DFT results

compound	space group	case	method	isomer shift of ¹¹⁹Sn [mm/s]
orthorhombic calcium orthostannate	Pbam	element: Sn	r2SCAN, calibrated	0.27